Simulation summary

Q: What does transition-state theory on r2SCAN+rVV10 give for the reaction O-SiH(NMe2)2* + NH3 → O-Si(NH2)(NMe2)2* + H2 (co-reactant's ligand exchange; following O-H* + SiH(NMe2)3 → O-SiH(NMe2)2* + HNMe2; the grafted Si is bonded to one O of the surface) on α-cristobalite SiO2(101) surface with 4.9 single silanol groups/nm² (cell area 1.63 nm²) (remark: this method missed its lab check on barriers; a higher saddle may lie on the way)?
A: The log10 surface reaction rate constant (s⁻¹, from the adsorbed state, 300 °C) is -1.7 and the log10 surface reaction rate constant (s⁻¹, from the adsorbed state, 400 °C) is 0.2.

Q: What does transition-state theory on r2SCAN+rVV10 give for the etch step (*N)2(*NH)SiCl + HF(g) + H2O(g) → (*N)2(*NH)SiF + HCl(g) + H2O(g) (HF replacing Cl, with H2O as the proton's relay) on β-phase Si3N4 (0001) surface functionalized with NH2 at 6.0 groups/nm² and NH at 6.0 groups/nm² (cell area 1.50 nm²) (remark: this method missed its lab check on barriers; a higher saddle may lie on the way)?
A: The log10 of the elementary-step rate constant in s⁻¹ from the adsorbed state at T = 25 °C is -18.7, the log10 of the elementary-step rate constant in s⁻¹ from the adsorbed state at T = 250 °C is -4.7 and the log10 of the elementary-step rate constant in s⁻¹ from the adsorbed state at T = 600 °C is 2.8.

Task: estimate the transition-state theory on r2SCAN+rVV10 result for the reaction CH2CH(CH3)2* → H* + CH2C(CH3)2(g) (β-hydride elimination; the group's β H atom goes to a surface Ge atom that is two bonds from its site) at the two atoms of one dimer (Ge-CH2CH(CH3)2 and Ge-H) on otherwise clean Si(001)-(2×1) surface whose top layer is Ge (cell area 2.36 nm²) (remark: not checked against measurements; a state with two lone dangling bonds may have a lower, spin-polarized form; the products lie above the transition state).
Answer: barrier-crossing rate constant at 400 °C expressed as log10(k/s⁻¹) 4.3, barrier-crossing rate constant at 600 °C expressed as log10(k/s⁻¹) 6.4, barrier-crossing rate constant at 800 °C expressed as log10(k/s⁻¹) 7.8 and barrier-crossing rate constant at 1000 °C expressed as log10(k/s⁻¹) 8.7

Task: estimate the transition-state theory on HSE06-D3(BJ)//r2SCAN+rVV10 result for the reaction O-H* + SiCl4 → O-SiCl3* + HCl (first ligand exchange) on chlorinated α-Al2O3(0001), with 5.1 terminal Cl and 5.1 bridging OH per nm² (1.37 nm² cell) (remark: r2SCAN+rVV10 missed its lab check on barriers).
Answer: log10 surface reaction rate constant (s⁻¹, from the adsorbed state, 300 °C) -15.3 and log10 surface reaction rate constant (s⁻¹, from the adsorbed state, 400 °C) -11.4

Q: What does transition-state theory on RPBE//r2SCAN+rVV10 give for the reaction WCl5 → WCl4* + Cl* (dissociative adsorption) on bare Co(0001) surface (0.84 nm² supercell) (remark: r2SCAN+rVV10 missed its lab check on barriers; its electronic state is in doubt)?
A: The log10 k_ads→TS (k in s⁻¹) at 100 °C is 10.8, the log10 k_ads→TS (k in s⁻¹) at 200 °C is 11.2, the log10 k_ads→TS (k in s⁻¹) at 300 °C is 11.4 and the log10 k_ads→TS (k in s⁻¹) at 400 °C is 11.5.

Task: estimate the transition-state theory on HSE06-D3(BJ)//r2SCAN+rVV10 result for the reaction Ge-H* + SiCl4 → Ge-Cl* + SiHCl3 (ligand's swap with surface hydrogen) on Ge(100)-(2×1), with one H on each dimer atom (1.28 nm² cell) (remark: not checked against measurements).
Answer: log10 k_ads→TS (k in s⁻¹) at 300 °C -0.4 and log10 k_ads→TS (k in s⁻¹) at 400 °C 1.5

Task: estimate the transition-state theory on HSE06-D3(BJ)//r2SCAN+rVV10 result for the reaction Si-H* + VOCl3 → Si-VOCl2* + HCl (ligand exchange on a hydrogen-ended surface) on Si(100)-(2×1) with H-Si-Si-H surface dimers (1.18 nm² supercell) (remark: not checked against measurements).
Answer: log10 k_ads→TS (k in s⁻¹) at 300 °C 2.2 and log10 k_ads→TS (k in s⁻¹) at 400 °C 3.8

Q: What does transition-state theory on HSE06-D3(BJ)//r2SCAN+rVV10 give for the ligand transfer F* + B(CH3)3 → CH3* + BF(CH3)2, which hands CH3 to a top Ga atom (originally bonded to 3 F and 2 O) on fluorinated β-Ga2O3(010), θ(F) = 11.6 nm⁻² (1.37 nm² supercell) (remark: r2SCAN+rVV10 missed its lab check on barriers; the surface is metastable, as it has a lower form)?
A: The log10 k_ads→TS (s⁻¹) at 150 °C, adsorbed state as reactant is 8.8, the log10 k_ads→TS (s⁻¹) at 250 °C, adsorbed state as reactant is 9.5 and the log10 k_ads→TS (s⁻¹) at 350 °C, adsorbed state as reactant is 10.0.

Task: estimate the transition-state theory on r2SCAN+rVV10 result for the etch step *PH2 + *PH → *P + PH3(g) (PH3 forming from PH2 and a neighbouring PH; once the site has reacted with 3 HBr) on clean (110) facet of GaP (cell area 1.25 nm²) (remark: not checked against measurements; the initial surface may have a lower form; the products lie above the transition state).
Answer: lg(k/s⁻¹) for surmounting the energy barrier at 25 °C -19.0, lg(k/s⁻¹) for surmounting the energy barrier at 250 °C -4.9 and lg(k/s⁻¹) for surmounting the energy barrier at 600 °C 2.7

Task: estimate the transition-state theory on r2SCAN+rVV10 result for the reaction O-H* + SiH3(NiPr2) → O-SiH3* + HNiPr2 (first ligand exchange) on monoclinic HfO2(-111), hydroxylated with 2.3 nm⁻² terminal OH, 2.3 nm⁻² bridging OH and 2.3 nm⁻² H2O (1.31 nm² supercell) (remark: this method missed its lab check on barriers; a higher saddle may lie on the way; the products lie above the transition state).
Answer: log10 k_ads→TS (k in s⁻¹) at 100 °C 9.7, log10 k_ads→TS (k in s⁻¹) at 200 °C 10.1, log10 k_ads→TS (k in s⁻¹) at 300 °C 10.4 and log10 k_ads→TS (k in s⁻¹) at 400 °C 10.6